According to PBEsol on rescaled r²SCAN geometries, a free-standing 0.42 nm diameter [110] nanowire of TaN [Fm-3m] (4 atoms per repeat, as Ta2N2) (remark: another spin state competes) has a maximum magnetic moment per atomic site of 0.31 μB, a minimum local magnetic moment (negative if antiparallel to the largest) of 0.02 μB and a net magnetic moment per 4-atom cell (sum of atomic moments) of 0.66 μB.